crystal, space group, theory, result
Na2Te6Ti2U, C2/m, r2SCAN+rVV10, EF-referenced center of mass of the occupied Te 5s partial DOS -11.10 eV; Te 5p PDOS per atom integrated over occupied states 4.6; EF-referenced center of mass of the occupied Te 5p partial DOS -2.71 eV
AsLaNi, P6_3/mmc, r2SCAN, EF-referenced center of mass of the occupied As 4s partial DOS -11.23 eV; As 4p PDOS per atom integrated over occupied states 3.8; EF-referenced center of mass of the occupied As 4p partial DOS -3.40 eV
InBi4, C2/m, r2SCAN+rVV10, EF-referenced center of mass of the occupied Bi 6p partial DOS -2.70 eV
As3La2Ni4Sb, P-4m2, r2SCAN, EF-referenced center of mass of the occupied As 4p partial DOS -4.01 eV
AlCr4S8Zn, F-43m, r2SCAN, EF-referenced center of mass of the occupied S 3p partial DOS -4.73 eV
AgGa2Se4, P-42m, r2SCAN+rVV10, EF-referenced center of mass of the occupied Se 4p partial DOS -2.71 eV
Ba2GeSb2, C2/m, r2SCAN+rVV10, EF-referenced center of mass of the occupied Sb 5s partial DOS -8.72 eV; Sb 5p PDOS per atom integrated over occupied states 4.2; EF-referenced center of mass of the occupied Sb 5p partial DOS -1.88 eV
CrHf2Na2Te6, C2/m, r2SCAN+rVV10, EF-referenced center of mass of the occupied Te 5p partial DOS -3.34 eV
GeK3S8U3, R-3m, r2SCAN+rVV10, EF-referenced center of mass of the occupied Ge 4s partial DOS -6.73 eV; Ge 4p PDOS per atom integrated over occupied states 1.7; S 3p PDOS per atom integrated over occupied states 4.6; EF-referenced center of mass of the occupied S 3p partial DOS -3.38 eV
As2AuY, Cmce, r2SCAN, EF-referenced center of mass of the occupied As 4p partial DOS -3.08 eV
DyPrS6Yb2, P2_1/m, r2SCAN+rVV10, EF-referenced center of mass of the occupied S 3p partial DOS -1.99 eV
HfS2Sn, R-3m, r2SCAN, EF-referenced center of mass of the occupied S 3p partial DOS -4.42 eV
BiInSn3, Pnma, r2SCAN+rVV10, EF-referenced center of mass of the occupied Sn 5p partial DOS -3.23 eV; Bi 6s PDOS per atom integrated over occupied states 1.8; EF-referenced center of mass of the occupied Bi 6s partial DOS -10.80 eV; Bi 6p PDOS per atom integrated over occupied states 3.1; EF-referenced center of mass of the occupied Bi 6p partial DOS -2.77 eV
Cu2AuSiSe4, I-42m, r2SCAN, EF-referenced center of mass of the occupied Se 4p partial DOS -3.68 eV
NpPtPH, P3m1, r2SCAN, EF-referenced center of mass of the occupied P 3p partial DOS -3.85 eV; H 1s PDOS per atom integrated over occupied states 1.0; EF-referenced center of mass of the occupied H 1s partial DOS -6.47 eV
CuScTiS4, Imma, r2SCAN, EF-referenced center of mass of the occupied S 3p partial DOS -3.42 eV
BiGa3, P4mm, r2SCAN, EF-referenced center of mass of the occupied Bi 6p partial DOS -2.91 eV
Rb3S8U3V, R-3m, r2SCAN+rVV10, EF-referenced center of mass of the occupied V 3d partial DOS -1.48 eV; S 3p PDOS per atom integrated over occupied states 4.7; EF-referenced center of mass of the occupied S 3p partial DOS -3.49 eV
As3LaV, Pbcm, r2SCAN, EF-referenced center of mass of the occupied As 4s partial DOS -10.85 eV; As 4p PDOS per atom integrated over occupied states 3.5; EF-referenced center of mass of the occupied As 4p partial DOS -3.01 eV
Y4GeAs2, I-42d, r2SCAN, EF-referenced center of mass of the occupied As 4s partial DOS -11.36 eV; As 4p PDOS per atom integrated over occupied states 3.9; EF-referenced center of mass of the occupied As 4p partial DOS -3.38 eV
Al3C3Mn4Y2, C2/c, r2SCAN, EF-referenced center of mass of the occupied C 2p partial DOS -3.74 eV
NpRbRhS3, P2_1/m, r2SCAN+rVV10, EF-referenced center of mass of the occupied Np 5f partial DOS -0.91 eV; S 3p PDOS per atom integrated over occupied states 4.5; EF-referenced center of mass of the occupied S 3p partial DOS -3.50 eV
NiSSn, P2_13, r2SCAN, EF-referenced center of mass of the occupied S 3p partial DOS -4.15 eV
InSn2GeTe4, P2/m, r2SCAN+rVV10, EF-referenced center of mass of the occupied Te 5p partial DOS -3.18 eV
AgGa4Se7, Pmn2_1, r2SCAN+rVV10, EF-referenced center of mass of the occupied Se 4p partial DOS -2.68 eV
AsLa8S3Te4, R-3m, r2SCAN+rVV10, EF-referenced center of mass of the occupied As 4p partial DOS -2.77 eV; Te 5s PDOS per atom integrated over occupied states 1.6; EF-referenced center of mass of the occupied Te 5s partial DOS -11.94 eV; Te 5p PDOS per atom integrated over occupied states 4.4; EF-referenced center of mass of the occupied Te 5p partial DOS -3.63 eV; S 3p PDOS per atom integrated over occupied states 4.5
AlC2PZr4, P-6m2, r2SCAN, EF-referenced center of mass of the occupied P 3p partial DOS -2.87 eV
La3SbTe2, P-3m1, r2SCAN+rVV10, EF-referenced center of mass of the occupied Sb 5p partial DOS -2.44 eV; Te 5s PDOS per atom integrated over occupied states 1.6; EF-referenced center of mass of the occupied Te 5s partial DOS -12.20 eV; Te 5p PDOS per atom integrated over occupied states 4.4; EF-referenced center of mass of the occupied Te 5p partial DOS -3.97 eV
Nb3Sb2S6, P63/mcm, r2SCAN, EF-referenced center of mass of the occupied S 3p partial DOS -3.63 eV
Co2PdSe12Ta4, C2/m, r2SCAN+rVV10, EF-referenced center of mass of the occupied Se 4p partial DOS -3.42 eV
Np3Rh4P4, Immm, r2SCAN, EF-referenced center of mass of the occupied P 3p partial DOS -4.22 eV
Bi2LaSn2, Cmcm, r2SCAN+rVV10, EF-referenced center of mass of the occupied Sn 5p partial DOS -3.08 eV; Bi 6s PDOS per atom integrated over occupied states 1.7; EF-referenced center of mass of the occupied Bi 6s partial DOS -10.88 eV; Bi 6p PDOS per atom integrated over occupied states 3.2; EF-referenced center of mass of the occupied Bi 6p partial DOS -2.55 eV